formula  functional  distance to the nearest Ta atom (at its lowest site) [Å]  height above the clean surface's outermost atom (at its lowest site) [Å]  Bader charge (at its lowest site) [e]  magnitude of its Hirshfeld spin moment (at its lowest site) [μB]
Re/θ-TaN(0001) (single adatom, clean Ta-terminated surface)  rev-vdW-DF2  2.51  1.87  -0.77  0.00